DFT results

* H-terminated Ge(100)-(2×1) (one H per dimer atom), surface Ge atom (bonded to 3 Ge, and to Ta of the adsorbate; 0.3 Å above the adsorbate-free surface's top heavy atom) beside the adsorbed product of the step Ge-H* + Ta(NMe2)5 → Ge-Ta(NMe2)4* + HNMe2, coverage 0.78 × 10¹⁴ cm⁻²: r2SCAN ΔSCF on r2SCAN+rVV10 geometries (remark: its lab check passed, but had no case like this; a 3p hole stands in for the 3d one; the product may have lower forms) core-level Ge 3d5/2 binding energy (from the vacuum level of the adsorbate-free surface, calibrated to one measured line) 33.24 eV, core-level Ge 3d5/2 binding-energy shift (relative to the substrate's own line) -0.42 eV, initial-state part of the Ge 3d5/2 shift (relative to the substrate's own line) -0.46 eV, final-state (screening) part of the Ge 3d5/2 shift (relative to the substrate's own line) 0.04 eV
* Pca2₁ HfO2 with 6.25% Y on cation sites, compensated by vacancies on 1.56% of O sites, (111) film, in-plane biaxial strain -1%, a single quasi-random Hf30Y2O63 configuration, best (lowest) unconstrained path found for reversing P in 32 f.u.: r2SCAN (remark: not checked against measurements) switching barrier 35.2 meV per formula unit
* *SiHCl2 → *SiHCl + *Cl on t-MoSi2(112) (tetragonal phase, Si-terminated): harmonic transition-state theory on optB88-vdW//rev-vdW-DF2 (remark: the same calculation in rev-vdW-DF2 missed its lab check on barriers; no saddle, as the path falls straight to the products) log10 of the forward rate constant in s⁻¹ (200 °C) 8.4, log10 of the forward rate constant in s⁻¹ (300 °C) 9.1, log10 of the forward rate constant in s⁻¹ (400 °C) 9.5, log10 of the backward rate constant in s⁻¹ (300 °C, per site at unit coverages) 6.5
* atomic Cl adsorbed on Si-terminated tetragonal WSi2(112) precovered with 4.8 Cl per nm², 1.24 nm² cell: RPBE//rev-vdW-DF2 (remark: the same calculation in rev-vdW-DF2 missed its lab check on clean surfaces; the surface itself rearranges) adsorption energy (negative if bound) -2.30 eV, change in adsorption energy from the clean surface (positive if weaker) 1.19 eV
* bare (110)-oriented tantalum surface, ordered monolayer of the phosphonic acid C12H24F3O3P (R-PO(OH)2 → RPO3H* + ½ H2, R = 12,12,12-trifluorododecyl), coverage 4.35 molecules nm⁻², 1 per surface cell: rev-vdW-DF2 (remark: this kind of calculation missed its lab check; such tilts were far too large) tilt of the tails from the surface normal 37 degrees
* Al7BN8 (Cm, #8), erbium substituting for aluminum, ordered alloy, Wyckoff position 4b coordinated by 4 N atoms at 1.90 Å on average, using elemental reservoirs: r2SCAN with HSE06 band edges (remark: not converged with the cell's size; the guest's 4f shell is frozen; not checked against measurements) formation energy with Fermi level in mid gap 1.08 eV, most stable charge with Fermi level in mid gap 0.00 e
* amorphous HfO2 bearing 6.7 fluorine atoms per square nanometer, C atom (bonded to 3 H and Si; one of 3 alike) of intact adsorbed SiMe3Cl, coverage 0.84 × 10¹⁴ cm⁻²: r2SCAN+rVV10 (remark: one small patch, and a learned potential made the glass; the surface is metastable, as it has a lower form) bond length C-H 1.09 Å, bond length C-Si 1.85 Å, height above the adsorbate-free surface's top heavy atom 1.9 Å
* pre-abstraction complex for AlH(CH3)2 + F → AlH(CH2)(CH3) + HF (gas phase), S = 1/2: PW6B95-D3(BJ)//ωB97X-D3(BJ) (remark: not checked against measurements) enthalpy at 298 K relative to the separated reactants -350.0 kJ/mol